1. P-aurous bromide, 2D sheet, 3L: MS2 calculated VBM–CBM gap 1.78 eV